First-principles data

Crystal  Space group  System  Functional  Remark  Result  experiment
4H-CSi  -  boron–vacancy defect pair (B_Si–Vac_Si), h-site Si next to h-site Si, N↑ − N↓ equivalent to 3 μB with defect charge -2 and 2 μB with defect charge -3, not the ground-state form but a metastable one at charge -3  HISS  the spin is unsure; the pair isn't bound at some charges; this method missed its lab check  ε(2-/3-) − E_v 3.07 eV; E_c − ε(2-/3-) 0.61 eV  -
monoclinic Al7InN8  Cm  arsenic-on-nitrogen substitution, ordered-alloy cell, site 2a, Al coordination number 4, mean interatomic distance to these Al atoms 1.94 Å  r²SCAN with HSE06 band edges  the host's gap may be too narrow  ε(2+/+) − E_v 0.57 eV; E_c − ε(2+/+) 3.96 eV; ε(+/0) − E_v 1.26 eV; E_c − ε(+/0) 3.27 eV  -
substitutional defect Al_S in an unsupported 2H-WS2 sheet one monolayer thick  -  -  dielectric-dependent range-separated hybrid r²SCAN  such values missed their lab check  ε(+/0) − E_v 0.69 eV; E_c − ε(+/0) 2.24 eV; position of the +1/0 defect transition level relative to E_vac -5.74 eV; ε(0/-) − E_v 1.92 eV; E_c − ε(0/-) 1.01 eV; position of the 0/-1 defect transition level relative to E_vac -4.51 eV  -
2H-Se2W  P6_3/mmc  aluminum at an interstitial site  DD-RSH-CAM + a hydrogenic model with r²SCAN's band mass  a lower state may be missing; this method missed its lab check  ε(+/0) − E_v 1.45 eV; E_c − ε(+/0) 0.06 eV  -
m-HfO2  -  zirconium–vacancy defect pair (Zr_Hf–Vac_O), at the O site with 4 Hf neighbors (average distance 2.20 Å), spin moment 1 μB in the -1 charge state and 0 μB in the -2 charge state  hybrid DFT (HSE06)  the spin is unsure  ε(-/2-) − E_v 5.60 eV; E_c − ε(-/2-) 0.12 eV  -
quartz (O2Si)  P3_221  phosphorus–vacancy defect pair (P_Si–Vac_O), lowest-energy configuration for each charge state  DFT (r2SCAN)  not checked against measurements  ε(0/-) − E_v 5.24 eV  -
beta-Si3N4  P63/m  interstitial H, in its lowest form at each charge  hybrid DFT (HSE06)  not checked against measurements  ε(+/-) − E_v 3.33 eV; pressure coefficient of the (+1/-1) charge transition level with respect to the valence band edge 7 meV/GPa; pressure coefficient of E_C − ε(+1/-1) 7 meV/GPa  -
ZrO2  Pca21  interstitial Ar  hybrid DFT (HSE06)  the carriers may be the host's own; a lower state may be missing; a charge may not be stable; the host's gap may be too narrow; this method missed its lab check  ε(0/-) − E_v 4.70 eV; E_c − ε(0/-) 0.83 eV; ε(-/2-) − E_v 4.86 eV; E_c − ε(-/2-) 0.67 eV  -
carbon atom replacing selenium in a free-standing 1T-HfSe2 monolayer  -  -  rev-vdW-DF2  depends on the cell's size; one charge is never the lowest in HSE06 (negative U); such values missed their lab check  ε(0/-) − E_v 0.19 eV; E_c − ε(0/-) 0.38 eV; position of the 0/-1 defect transition level relative to E_vac -5.50 eV  -
interstitial Te inside the layer in free-standing monolayer GaTe  -  -  dielectric-dependent range-separated hybrid r²SCAN  the same atoms are lower as another defect; one charge is never the lowest in HSE06 (negative U); such values missed their lab check  ε(0/-) − E_v 2.67 eV; E_c − ε(0/-) 0.17 eV; position of the 0/-1 defect transition level relative to E_vac -3.42 eV; ε(-/2-) − E_v 2.47 eV; E_c − ε(-/2-) 0.36 eV; position of the -1/-2 defect transition level relative to E_vac -3.62 eV  -
extra In atom in porous OSG (SiCOH) with CH3:Si = 2:3  -  averaged over the lowest-energy site in each cell  PBEsol on r²SCAN geometries  not checked against measurements; the glass is a bond-switching model; inside a band  ε(2+/+) − E_v -0.80 eV  -
substitutional defect Co_S in an unsupported 2H-MoS2 sheet one monolayer thick  -  -  hybrid DFT (HSE06)  such values missed their lab check  ε(+/0) − E_v 0.74 eV; E_c − ε(+/0) 1.48 eV; position of the +1/0 defect transition level relative to E_vac -5.64 eV; ε(0/-) − E_v 1.85 eV; E_c − ε(0/-) 0.37 eV; position of the 0/-1 defect transition level relative to E_vac -4.53 eV  -
wurtzite AlN  P63mc  Si on Al's site next to Si on Al's site, in its lowest form at each charge  DD-r²SCAN  the pair may not be bound; not checked against measurements  ε(2+/0) − E_v 5.44 eV; pressure coefficient of the (+2/0) charge transition level with respect to the valence band edge 21 meV/GPa; pressure coefficient of E_C − ε(+2/0) 22 meV/GPa  -
wurtzite GaN  P63mc  Ir on Ga's site, net spin 1 μB at charge +1 and 2 μB at charge 0  HISS  this method missed its lab check  ε(+/0) − E_v 2.13 eV; E_c − ε(+/0) 1.93 eV  -
SeZn  -  chromium at an interstitial site  hybrid DFT (HSE06)  a lower state may be missing; less sure for a partly filled d or f shell; the host's gap may be too narrow; this method missed its lab check  ε(2+/+) − E_v 0.82 eV; E_c − ε(2+/+) 1.60 eV  -
extra Mg atom in organosilicate glass (SiCOH) with one methyl group to each Si  -  averaged over the lowest-energy site in each cell  r²SCAN+rVV10 on r²SCAN geometries  not checked against measurements; the glass is a bond-switching model  ε(2+/0) − E_v 3.09 eV  -
diamond-cubic Ge  Fd-3m  Cr on Ge's site, net spin 3 μB at charge -1 and 4 μB at charge -2  hybrid DFT (HSE06)  this level is far from its measurements  ε(-/2-) − E_v 0.76 eV; E_c − ε(-/2-) 0.04 eV  Ge (Fd-3m): defect level above the valence band = 0.12 eV (for Cr, acceptor, second ionization level (E2)), defect level below the conduction band = 0.364 eV (single crystal, for Cr, substitutional, acceptor, 2-/3-, apparent activation energy, DLTS)
2H-MoTe2  P63/mmc  interstitial Al  DD-RSH-CAM + a hydrogenic model with r²SCAN's band mass  a lower state may be missing; may be too deep; this method missed its lab check  ε(+/0) − E_v 1.11 eV; E_c − ε(+/0) 0.03 eV  -
interstitial O in amorphous In-Ga-Zn-O with an In:Ga:Zn atomic ratio of 3:1:1  -  at a site where it rests at charge 0 as a peroxide ion, with O bonded to In at 2.16 Å, In at 2.26 Å, In at 2.42 Å, and O bonded to In at 2.23 Å, In at 2.30 Å, In at 2.35 Å  hybrid DFT (HSE06)  a learned potential made the glass; not checked against measurements, and a related check on crystals missed; one site in one model  ε(0/2-) − E_v 1.88 eV  -
B-Ta2O5  C2/c  In on Ta's site  DD-RSH-CAM  -  ε(0/-) − E_v 1.37 eV; E_c − ε(0/-) 4.28 eV; ε(-/2-) − E_v 2.18 eV; E_c − ε(-/2-) 3.48 eV  -
C on B's site beside P on N's site in free-standing monolayer h-BN  -  -  r²SCAN+rVV10  such values missed their lab check  ε(+/0) − E_v 1.95 eV; position of the +1/0 defect transition level relative to E_vac -4.09 eV; ε(0/-) − E_v 5.00 eV; position of the 0/-1 defect transition level relative to E_vac -1.04 eV  -
adatom of Se on the S face of free-standing Janus 2H-WSSe monolayer  -  -  hybrid DFT (HSE06)  such values missed their lab check  ε(+/0) − E_v -0.24 eV; E_c − ε(+/0) 2.47 eV; position of the +1/0 defect transition level relative to E_vac -6.05 eV; ε(0/-) − E_v 2.54 eV; E_c − ε(0/-) -0.30 eV; position of the 0/-1 defect transition level relative to E_vac -3.28 eV  -
interstitial oxygen in amorphous indium zinc oxide (In:Zn = 1:2)  -  at a site where it rests at charge 0 as a peroxide ion, with O bonded to Zn at 1.95 Å, Zn at 2.30 Å, In at 2.31 Å, and O bonded to Zn at 1.93 Å, Zn at 2.11 Å, Zn at 2.41 Å  DFT (r2SCAN)  a learned potential made the glass; not checked against measurements, and a related check on crystals missed; one site in one model  ε(0/2-) − E_v 0.53 eV  -
diamond cubic Si  Fd-3m  vacancy of Si next to a vacancy of Si, in its lowest form at each charge  DFT (r2SCAN)  the spin is unsure  ε(0/-) − E_v 0.49 eV; pressure coefficient of the (0/-1) charge transition level with respect to the valence band edge 7 meV/GPa; pressure coefficient of E_C − ε(0/-1) -25 meV/GPa  -
sinoite (N2OSi2)  -  gold at an interstitial site  DD-RSH-CAM  a lower state may be missing; spin-orbit coupling matters here, and is left out; the carriers may be the host's own; less sure for a partly filled d or f shell; the host's gap may be too wide; this method missed its lab check  ε(+/0) − E_v 4.81 eV; E_c − ε(+/0) 3.30 eV; ε(0/-) − E_v 5.42 eV; E_c − ε(0/-) 2.69 eV  -
Nb on Ti's site in free-standing monolayer TiS3  -  -  r²SCAN+rVV10 with spin–orbit coupling  such values missed their lab check  ε(+/0) − E_v 0.10 eV; E_c − ε(+/0) 0.42 eV; position of the +1/0 defect transition level relative to E_vac -5.49 eV  -
GaP  -  oxygen–vacancy defect pair (O_P–Vac_Ga), lowest-energy configuration for each charge state  DFT (r2SCAN)  not checked against measurements  ε(0/-) − E_v 0.34 eV; pressure coefficient of the (0/-1) charge transition level with respect to the valence band edge -15 meV/GPa; pressure coefficient of E_C − ε(0/-1) -4 meV/GPa  -
corundum (Al2O3)  -  zirconium-on-aluminum substitution  hybrid DFT (HSE06)  less sure for a partly filled d or f shell; the host's gap may be too narrow; this method missed its lab check  ε(+/0) − E_v 6.12 eV; E_c − ε(+/0) 1.99 eV; ε(0/-) − E_v 7.33 eV; E_c − ε(0/-) 0.78 eV  -
vacancy of As in free-standing monolayer arsenene (buckled honeycomb)  -  -  r²SCAN+rVV10 with spin–orbit coupling  depends on the cell's size; such values missed their lab check  ε(+/0) − E_v -0.03 eV; E_c − ε(+/0) 1.83 eV; position of the +1/0 defect transition level relative to E_vac -5.58 eV  -
selenium atom replacing zirconium in a free-standing 1T-ZrSe2 monolayer  -  -  r²SCAN+rVV10 with spin–orbit coupling  such values missed their lab check  ε(2+/0) − E_v -0.73 eV; E_c − ε(2+/0) 1.42 eV; position of the +2/0 defect transition level relative to E_vac -6.56 eV; ε(0/2-) − E_v 0.93 eV; E_c − ε(0/2-) -0.24 eV; position of the 0/-2 defect transition level relative to E_vac -4.90 eV  -
orthorhombic HfO4Zr  Cmmm  fluorine-on-oxygen substitution, occupying the 4g lattice site, which has 1 hafnium and 2 zirconium nearest neighbours at 2.10 Å on average  hybrid DFT (HSE06)  a lower state may be missing; a charge may not be stable; the carriers may be the host's own; the host's gap may be too narrow; this method missed its lab check  ε(0/-) − E_v 5.25 eV; E_c − ε(0/-) 0.06 eV  -
Zr on Mo's site beside a vacancy of Se in free-standing monolayer 2H-MoSe2  -  -  hybrid DFT (HSE06)  such values missed their lab check  ε(+/0) − E_v -0.07 eV; E_c − ε(+/0) 2.05 eV; position of the +1/0 defect transition level relative to E_vac -5.79 eV; ε(0/-) − E_v 0.74 eV; E_c − ε(0/-) 1.23 eV; position of the 0/-1 defect transition level relative to E_vac -4.98 eV  -